Q: What does DFT-HSE06 give for Mg₂CdAg₃Cu₂ (space group No. 21)?
A: The calculated band-gap energy is 0.00 eV.

Task: estimate the optB86b-vdW result for AgAl₃(110) (space group No. 129) (thickness t = 4.1 Å).
Answer: calculated band-gap energy 0.00 eV

Q: What does WC give for the (100) surface of LuAgTe2 (space group P-421m) (13.7 Å film) (remark: doubtful: it includes the strain energy of another functional's geometry)?
A: The surface energy is 0.54 J m-2.

Q: What does r2SCAN+SOC give for Pt₂Ag₃(001) (space group No. 139) (thickness t = 10.3 Å)?
A: The calculated band-gap energy is 0.00 eV.

Q: What does DFT-HSE06 give for CdPo(110) (space group No. 216) (thickness t = 14.2 Å)?
A: The CBM depth below vacuum is 4.22 eV.

Task: estimate the DFT-r2SCAN result for Nb₂MnPd(110) (space group No. 123) (thickness t = 4.1 Å).
Answer: D(E) averaged from about 0.2 eV below to about 0.2 eV above EF 1.073 states/eV per atom

Q: What does DFT-r2SCAN give for a substitutional Sb impurity at the Si site (Sb_Si) in Zn₂GeSi₂O₈ (space group No. 12) (x_Sb = 10%)?
A: The total spin moment per cell is 1 Bohr magnetons and the largest on-site spin moment is 0.216 Bohr magnetons.

Task: estimate the r2SCAN+SOC result for BaMg₂AuAg (space group No. 107).
Answer: volume 25.7 A^3/atom

Task: estimate the DFT-PBEsol result for MnTiF₆(001) (space group No. 225) (thickness t = 11.9 Å).
Answer: valence band maximum below the vacuum level 6.23 eV

Q: What does DFT (LDA) give for Ta₃V(110) (space group No. 225) (thickness t = 6.8 Å)?
A: The D(E) averaged from about 0.2 eV below to about 0.2 eV above EF is 1.357 states/eV per atom.

Task: estimate the DFT-PBEsol result for TaNb₂Co₉(0001) (space group No. 166) (thickness t = 18.5 Å).
Answer: mean distance to the closest neighbouring atom 2.463 Å, z_max − z_min of the slab's atomic positions 16.42 Å and shortest nearest-neighbor distance 2.403 Å

Q: What does OFR2 give for Mg6AuGa (space group I4/mmm)?
A: The D(E) averaged from about 0.2 eV below to about 0.2 eV above EF is 0.338 states/eV per atom.

Q: What does HSEsol give for Ba₂IrBiO₆ (space group No. 2) (remark: doubtful)?
A: The largest on-site spin moment is 1.023 Bohr magnetons.

Q: What does DFT-r2SCAN give for a substitutional Cr impurity at the Nb site (Cr_Nb) in VTa₂NbC₄ (space group No. 166) (substitution level 1/4)?
A: The D(E) averaged from about 0.4 eV below to about 0.4 eV above EF is 0.347 states/eV per atom, the spin polarisation in the vicinity of the Fermi level is -7.23 % and the largest on-site spin moment is 2.265 Bohr magnetons.

Task: estimate the DFT-HSE06 result for La₄PSe₂S (space group No. 139).
Answer: elastic Debye temperature θD 299.5 K

Q: What does DFT-HSE06 give for MgCuInTe3 (space group Cm)?
A: The calculated direct gap Eg,dir is 1.419 eV.

Q: What does DFT (LDA) give for a neutral I monovacancy (V_I) in a sheet of CdI₂ (supercell of 36 atoms) (remark: doubtful)?
A: The WF is 3.66 eV.

Task: estimate the DFT-r2SCAN result for FeGa₄In (space group No. 140).
Answer: calculated band-gap energy 0.00 eV

Q: What does DFT-PBEsol give for Rh₅Ni₄ (space group No. 139)?
A: The D(E) averaged from about 0.2 eV below to about 0.2 eV above EF is 1.755 states/eV per atom, the spin polarisation in the vicinity of the Fermi level is 0.09 % and the largest on-site spin moment is 0.468 Bohr magnetons.

Task: estimate the EAM (force field) result for Fe₂Pt₂Ni₅ (space group No. 12) (remark: without LO-TO splitting).
Answer: highest Γ-point phonon frequency 290 cm^-1

Task: estimate the MACE-MPA-0 (machine-learned potential) result for a substitutional Pb impurity at the Ti site (Pb_Ti) in ScHf₂Zr₄Ti (space group No. 123) (substitution level 1/4).
Answer: substitution energy -0.68 eV

Task: estimate the DFT-HSE06 result for a slab model of the (110) surface of Zr₃Fe₂Rh (slab thickness ca. 9 Å, Miller indices {110} in the underlying cubic lattice, Ru substitution at the outermost Fe positions).
Answer: D(E) averaged from about 0.2 eV below to about 0.2 eV above EF 0.442 states/eV per atom

Q: What does HISS give for AcScTeO₆ (space group No. 149)?
A: The calculated direct gap Eg,dir is 5.795 eV and the directionally averaged hole effective mass (harmonic mean) is 1.835 m_0.

Task: estimate the DFT-HSE06 result for Np₂Ni₂In (space group No. 127) (remark: not the ground state).
Answer: D(E) averaged from about 0.2 eV below to about 0.2 eV above EF 0.605 states/eV per atom, spin polarisation in the vicinity of the Fermi level 30.37 % and largest on-site spin moment 3.555 Bohr magnetons